When tetragonal-phase (P4mm) PbTiO3(001) with SrO-terminated SrRuO3(001) top and bottom contacts shorted together (17 cation planes thick, ending in TiO2, cubic perovskite SrRuO3 strained to fit the film, abrupt single-domain model, with Zr in place of all the outermost cations at its top interface, polarized away from the top interface) is calculated with r²SCAN+rVV10 (remark: not checked against measurements; sensitive to spin; carriers spilled into the film in r2SCAN+rVV10, so barriers and fields reflect a pinned band edge, not the interface), the dielectric displacement at the film centre is 65.4 μC/cm2. When a short-circuited LaNiO3(001)/wurtzite AlN(0001)/LaNiO3(001) capacitor with NiO2-terminated electrodes (8 cation planes thick, cubic perovskite LaNiO3 strained to fit the film, single domain) is calculated with r²SCAN+rVV10 (remark: not checked against measurements; an electrode reconstructed; an interface reacted; sensitive to spin), the dielectric displacement at the film centre is 135.7 μC/cm2. We ran r²SCAN+rVV10 on tetragonal-phase (P4mm) KNbO3(001) with NiO2-terminated LaNiO3(001) top and bottom contacts shorted together (17 cation planes thick, ending in KO, cubic perovskite LaNiO3 strained to fit the film, abrupt single-domain model) (remark: not checked against measurements; sensitive to spin; carriers spilled into the film in r2SCAN+rVV10, so barriers and fields reflect a pinned band edge, not the interface) and found that its dielectric displacement at the film centre is 27.5 μC/cm2. We ran r²SCAN+rVV10 on FE KNbO3 (tetragonal, P4mm, (001) orientation) between the Rh-terminated faces of two RhAl(001) electrodes shorted together (17 cation planes thick, ending in NbO2, CsCl-type RhAl strained to fit the film, abrupt single-domain model) (remark: not checked against measurements; the electrode is strained by up to 5.6%; sensitive to the k-mesh; carriers spilled into the film in r2SCAN+rVV10, so barriers and fields reflect a pinned band edge, not the interface) and found that its dielectric displacement at the film centre is 30.3 μC/cm2. We ran r²SCAN+rVV10 on the VN(001)/wz-AlN(0001)/VN(001) stack in short circuit (8 cation planes thick, rock-salt VN strained to fit the film, abrupt single-domain model) (remark: not checked against measurements; the electrode is strained by up to 7.3%; an electrode reconstructed; sensitive to spin) and found that its dielectric displacement at the film centre is 135.7 μC/cm2. When a shorted capacitor of tetragonal (P4mm) KNbO3 (001) between Co-ended CoAl(001) electrodes (17 cation planes thick, ending in KO, CsCl-type CoAl strained to fit the film, abrupt single-domain model) is calculated with r²SCAN+rVV10 (remark: not checked against measurements; sensitive to spin; carriers spilled into the film in r2SCAN+rVV10, so barriers and fields reflect a pinned band edge, not the interface), the dielectric displacement at the film centre is 26.3 μC/cm2.